| crystal | system | method | remark | result |
|---|---|---|---|---|
| an In vacancy near the interface of pseudomorphic In0.5Ga0.5As on InP(001) | 5.1 Å into the In0.5Ga0.5As from interface 1, at a site bonded to 4 As | r²SCAN | one site in one model; the same calculation in HSE06 missed its lab check | U_eff = E(q+1) + E(q−1) − 2E(q) at q = -2 0.23 eV |
| H_i near the amorphous-SiO₂/β-Ga₂O₃(2̄01) heterointerface | 0.1 Å into the β-Ga2O3 from interface 2, bonded to 1 O at charge +1, bonded to 1 Ga at charge -1 | TASK | one site in one model; the H stays a proton, with its electrons on the stack's own atoms; its depth differs with its charge; the same calculation in HSE06 missed its lab check | U_eff = E(q+1) + E(q−1) − 2E(q) at q = 0 -3.31 eV |
| C vacancy near the interface of SiO₂ on the (11̄00) face of 4H-SiC | 1.2 Å into the 4H-SiC from interface 2, at a site bonded to 4 Si | HISS | one site in one model; the same calculation in HSE06 missed its lab check | U_eff = E(q+1) + E(q−1) − 2E(q) at q = 0 1.66 eV |
| titanium interstitial (Ti_i) in the vicinity of the Si(001)–SiO₂ interface (structural model 2) | 1.0 Å into the Si from interface 1, bonded to 3 O + 1 Si at charge +2, bonded to 3 O + 1 Si at charge -1 | HISS | one site in one model | U_eff = E(q+1) + E(q−1) − 2E(q) at q = 0 -0.97 eV |
| interstitial H near the interface of Al2O3 on In-terminated InP(001) | 0.7 Å into the amorphous Al2O3 from interface 2, the lower cation-terminated (001) face of InP against Al2O3, bonded to 1 O at charge +1, bonded to 1 In at charge -1 | r²SCAN | one site in one model; includes a wider rearrangement of the stack; the H stays a proton, with its electrons on the stack's own atoms; its depth differs with its charge; the same calculation in HSE06 missed its lab check | U_eff = E(q+1) + E(q−1) − 2E(q) at q = 0 -1.47 eV |
| W on Hf's site near the interface of monoclinic HfO2(001) on amorphous SiO2 | 1.1 Å into the monoclinic HfO2 from interface 2, at a site bonded to 7 O | HSE06 | one site in one model; this method missed its lab check | U_eff = E(q+1) + E(q−1) − 2E(q) at q = +1 0.65 eV; U_eff = E(q+1) + E(q−1) − 2E(q) at q = 0 1.37 eV |
| Al_Si substitutional defect near the SiO₂/Al₀.₂₅Ga₀.₇₅N interface, polar-face model | 5.9 Å into the amorphous SiO2 from interface 1, the metal face, (0001), of Al0.25Ga0.75N against SiO2, at a site bonded to 4 O | HSE06 | one site in one model; involves a charge at which the stack's own anions bond to each other; this method missed its lab check | U_eff = E(q+1) + E(q−1) − 2E(q) at q = 0 0.53 eV |
| H interstitial near the interface of pseudomorphic Al₀.₂₅Ga₀.₇₅As with GaAs(001) | 7.0 Å into the GaAs from interface 2, bonded to 1 As + 1 Ga at charge +1, bonded to 1 Ga at charge -1 | TASK | one site in one model; its depth differs with its charge; the same calculation in HSE06 missed its lab check | U_eff = E(q+1) + E(q−1) − 2E(q) at q = 0 -0.87 eV |
| V_N defect in the interface region of Al₂SiO₅ on GaN(0001) | 1.5 Å into the GaN from interface 1, the Ga face, (0001), of GaN against Al2SiO5, at a site bonded to 4 Ga | HISS | one site in one model; a charge may be bound only by the small cell; the same calculation in HSE06 missed its lab check | U_eff = E(q+1) + E(q−1) − 2E(q) at q = -1 1.79 eV; U_eff = E(q+1) + E(q−1) − 2E(q) at q = -2 -0.23 eV |
| V_N defect in the interface region of HfO₂ on GaN(0001) | 1.5 Å into the GaN from interface 1, the Ga face, (0001), of GaN against HfO2, at a site bonded to 4 Ga | HSE06 | one site in one model; not converged with the cell's size; this method missed its lab check | U_eff = E(q+1) + E(q−1) − 2E(q) at q = -1 1.19 eV; U_eff = E(q+1) + E(q−1) − 2E(q) at q = -2 -0.08 eV |
| near-interface carbon interstitial in Al₂O₃/4H-SiC(0001) | 5.4 Å into the 4H-SiC from interface 2, the C face, (000-1), of 4H-SiC against Al2O3, bonded to 1 C + 2 Si at charge +2, bonded to 4 Si at charge -2 | HISS | one site in one model; the defect moves or rebonds away from this site; its depth differs with its charge; the same calculation in HSE06 missed its lab check | U_eff = E(q+1) + E(q−1) − 2E(q) at q = -1 -0.11 eV |